{"compound": "[Sb(C₂H₃O₂)(OH)₃]− in water", "system": "seesaw, singlet, ligand bound by 1 carboxyl O; ligand, in any protonation state: acetate", "method": "ωB97M-V/SMD//B3LYP-D4 with no outer waters", "q_IAO(Sb) [e]": 1.56, "intrinsic atomic orbital charge on the acetate ligand [e]": -0.77, "mean q_IAO per OH ligand [e]": -0.60, "highest IAO charge on any H atom [e]": 0.386}
{"compound": "gas-phase dissociative electron attachment e⁻ + SiCpH → SiH⁻ + Cp", "method": "CCSD(T)//ωB97X-D3(BJ)", "remark": "not checked against measurements", "thermochemical threshold at 0 K [eV]": 1.83}